Calculated properties

HISS gives a single N$_2$ molecule in an interstitial position in low-density (5.53 g/cm³) amorphous InGaZnO$_4$ (Fermi level at the conduction band minimum, against N2 gas) (remark: a learned potential made the glass; not checked against measurements; without dispersion) a standard deviation of the energy of formation at charge 0 across sites neighbouring voids of 0.41 eV.